DFT results

r2SCAN predicts that calcium zirconium trioxide in R3c, rhombohedral has a maximum longitudinal piezoelectric modulus e of 1.86 C/m², a maximum longitudinal piezoelectric strain coefficient of 11.9 pC/N, a largest shear piezoelectric modulus d of 16.7 pC/N, an absolute value of the hydrostatic piezoelectric modulus dh of 6.3 pC/N, a maximum longitudinal g coefficient of 53.9 mV m/N and a max. thickness-mode k² of 7.9 %.
r²SCAN + spin-orbit coupling gives holes in ordered Hg0.2Cd0.8Te in R3m, rhombohedral (remark: The undoped crystal's own electrons and holes change the coefficient by 10 μV/K or more up to 10¹⁸ per cm³ at 600 K and up to 10¹⁹ at 900 K, and the second set's often at heavier doping and lower temperature too. Those values, of which some even have their sign reversed, hang on the gap, and on giving electrons and holes the same relaxation time. r2SCAN usually makes a gap too narrow. HSE06 gives these bands a gap of 0.75 eV) a Seebeck coefficient S at T = 600 K and doping concentration 1e+18 cm⁻³ of 394 μV/K, a Seebeck coefficient S at T = 600 K and doping concentration 1e+19 cm⁻³ of 311 μV/K, a Seebeck coefficient S at T = 600 K and doping concentration 1e+20 cm⁻³ of 140 μV/K and a Seebeck coefficient S at T = 600 K and doping concentration 1e+21 cm⁻³ of 58 μV/K.
r2SCAN predicts that Lu3Y5O12 in P1 (remark: signs depend on the cell's orientation) has a piezoelectric charge constant (d21) of 0.1 pC/N, a piezoelectric charge constant (d22) of 0.2 pC/N, a piezoelectric charge constant (d23) of -0.1 pC/N, a piezoelectric charge constant (d24) of -0.1 pC/N, a piezoelectric charge constant (d25) of -0.1 pC/N and a piezoelectric charge constant (d26) of -0.3 pC/N.
r2SCAN gives CaCu5-type YFe5 in P6/mmm a maximum phonon wavenumber of 335 cm-1, a mean vibrational frequency of 178 cm-1, a first-moment Debye temperature of 341 K, a width of the largest phonon bandgap of 0 cm-1, a ZPE of 33.0 meV atom⁻¹ and a cv at 298 K of 0.380 J g⁻¹ K⁻¹.
r²SCAN + spin-orbit coupling predicts that Ca3SnH2 in Cmcm, orthorhombic (remark: The undoped crystal's own electrons and holes change the coefficient by 10 μV/K or more up to 10¹⁹ per cm³ at 600 K and up to 10²⁰ at 900 K, and the second set's often at heavier doping and lower temperature too. Those values, of which some even have their sign reversed, hang on the gap, and on giving electrons and holes the same relaxation time. r2SCAN usually makes a gap too narrow. HSE06 gives these bands a gap of 0.51 eV) has a number density of carriers of each sign without doping at room temperature of 1.1e+16 cm^-3, a number density of carriers of each sign without doping at 600 K of 1.2e+18 cm^-3 and a number density of carriers of each sign without doping at 900 K of 8.9e+18 cm^-3.
r²SCAN+U and HSE06 predicts that CaYMo2O8 in I-4, tetragonal has a band center of the strongest IR absorption of 685 cm-1, an infrared intensity IIR of the strongest IR-active phonon of 3280 km/mol, an IR intensity summed over all modes of 11318 km/mol and a highest polar longitudinal optical phonon frequency of 887 cm-1.
r²SCAN+U gives Sr3Ta2VO9 in P-3m1 a first-neighbor distance r(Ta–O) of 1.92 Å, a first-neighbor distance r(V–O) of 2.05 Å and a first-neighbor distance r(Sr–O) of 2.82 Å.
r2SCAN gives LaRu2PN in Cmcm an intrinsic resistivity at 300 K of 68.0 μΩ-cm.
r2SCAN predicts that Ca5N2S2 in C2/m, monoclinic (remark: without LO-TO splitting) has an ω_max(Γ) of 424 cm-1.
r2SCAN predicts that Li3BP2O8 in P-1 (at 600 K) has a median phonon mean free path for heat conduction of 5.7 nm, a median group velocity of heat-carrying phonons of 3.5 km/s and a median relaxation time τ of the heat carriers of 1.6 ps.
r²SCAN + spin-orbit coupling gives Mo3Te2S4 in P3m1 (remark: The undoped crystal's own electrons and holes change the coefficient by 10 μV/K or more up to 10²⁰ per cm³ at 300 K, up to 10²¹ at 600 K and up to 10²¹ at 900 K, and the second set's often at heavier doping and lower temperature too. Those values, of which some even have their sign reversed, hang on the overlap, and on giving electrons and holes the same relaxation time. r2SCAN can close a real gap. HSE06 gives these bands no gap) a Seebeck coefficient at zero doping and T = 300 K of 10 μV/K, a Seebeck coefficient at zero doping and T = 600 K of 0 μV/K and a Seebeck coefficient at zero doping and T = 900 K of -9 μV/K.
r2SCAN gives Ba3Ti2O7 in Fmm2, orthorhombic a 1D u_rms(Ba) at 298 K of 0.076 Å, a 1D u_rms(Ti) at 298 K of 0.067 Å and a 1D u_rms(O) at 298 K of 0.083 Å.
r²SCAN+rVV10 predicts that MnPt3Se8 in R-3m, rhombohedral (at a temperature of 600 K) has an intragrain lattice thermal conductivity along a for a grain size of 100 nm of 9.2 W/(m·K), a phonon thermal conductivity in the b direction inside one 100 nm grain of 9.2 W/(m·K) and a lattice thermal conductivity κL of an individual 100 nm crystallite along the c axis of 0.61 W/(m·K).
HSE06 + spin-orbit coupling predicts that electrons as charge carriers in NaGe3P3 in Pmc21, orthorhombic has a maximum power factor divided by relaxation time at room temperature of 22 ×10¹⁰ W/(m K² s), a maximum power factor divided by relaxation time at 600 K of 55 ×10¹⁰ W/(m K² s) and a maximum power factor divided by relaxation time at 900 K of 82 ×10¹⁰ W/(m K² s).
r²SCAN + spin-orbit coupling gives electrons as charge carriers in TeSe5 in C2, monoclinic (remark: The undoped crystal's own electrons and holes change the coefficient by 10 μV/K or more up to 10¹⁸ per cm³ at 900 K, and the second set's often at heavier doping and lower temperature too. Those values hang on the gap, and on giving electrons and holes the same relaxation time. r2SCAN usually makes a gap too narrow. HSE06 gives these bands a gap of 1.28 eV) a Seebeck coefficient S at T = 900 K and doping concentration 1e+18 cm⁻³ of -363 μV/K, a Seebeck coefficient S at T = 900 K and doping concentration 1e+19 cm⁻³ of -382 μV/K, a Seebeck coefficient S at T = 900 K and doping concentration 1e+20 cm⁻³ of -222 μV/K and a Seebeck coefficient S at T = 900 K and doping concentration 1e+21 cm⁻³ of -127 μV/K.
r²SCAN+rVV10 predicts that Bi3InS6 in Cmc21, orthorhombic has an E_form of -0.48 eV/atom.
r2SCAN predicts that LaCuHf2N4 in Cmcm, orthorhombic has a r.m.s. amplitude of vibration of hafnium parallel to the a axis at 298 K of 0.065 Å, an RMS atomic displacement (Hf, b axis, 298 K) of 0.062 Å, a u_rms,∥c(Hf, 298 K) of 0.057 Å, a r.m.s. amplitude of vibration of nitrogen parallel to the a axis at 298 K of 0.068 Å, an RMS atomic displacement (N, b axis, 298 K) of 0.068 Å and a u_rms,∥c(N, 298 K) of 0.070 Å.
r2SCAN gives HfTi2Pt4Sb4 in I-42m, tetragonal (at a temperature of 600 K) an intragrain lattice thermal conductivity along a for a grain size of 100 nm of 2.9 W/(m·K), a phonon thermal conductivity in the b direction inside one 100 nm grain of 2.9 W/(m·K) and a lattice thermal conductivity κL of an individual 100 nm crystallite along the c axis of 2.6 W/(m·K).
r2SCAN gives chromic anhydride in Ama2, orthorhombic a refractive index for light polarized along the a axis of 2.277, a refractive index for light polarized along the b axis of 1.897 and a refractive index for light polarized along the c axis of 1.826. Experimentally, CrO3 (Ama2) has a refractive index of 1.634 (film, at 193 nm) and a refractive index of 1.722 (film, at 248 nm).
r²SCAN+U predicts that Rb3CrF6 in Fm-3m (remark: has imaginary modes; without LO-TO splitting) has an ω_max(Γ) of 555 cm-1.
r²SCAN + spin-orbit coupling gives holes in ordered Sn0.25Ge0.5Si0.25 in I-42d, tetragonal (remark: The undoped crystal's own electrons and holes change the coefficient by 10 μV/K or more up to 10¹⁸ per cm³ at 600 K and up to 10¹⁹ at 900 K, and the second set's often at heavier doping and lower temperature too. Those values, of which some even have their sign reversed, hang on the gap, and on giving electrons and holes the same relaxation time. r2SCAN usually makes a gap too narrow. HSE06 gives these bands a gap of 0.92 eV) a Seebeck coefficient S at T = 600 K and doping concentration 1e+18 cm⁻³ of 476 μV/K, a Seebeck coefficient S at T = 600 K and doping concentration 1e+19 cm⁻³ of 320 μV/K, a Seebeck coefficient S at T = 600 K and doping concentration 1e+20 cm⁻³ of 156 μV/K and a Seebeck coefficient S at T = 600 K and doping concentration 1e+21 cm⁻³ of 61 μV/K.
r2SCAN gives Ba8Zr3Sb4O24 in I4/mmm, tetragonal a 1D u_rms(Ba) at 0 K of 0.036 Å, a 1D u_rms(Zr) at 0 K of 0.031 Å, a 1D u_rms(Sb) at 0 K of 0.028 Å and a 1D u_rms(O) at 0 K of 0.059 Å.
r2SCAN predicts that BaBiMgF7 in P21/c, monoclinic (remark: without LO-TO splitting) has an ω_max(Γ) of 535 cm-1.
r2SCAN predicts that CaB2C2 in I4/mcm, tetragonal has a mean vibrational wavenumber of the Ca sublattice of 210 cm-1, a mean vibrational wavenumber of the B sublattice of 748 cm-1 and a mean vibrational wavenumber of the C sublattice of 688 cm-1.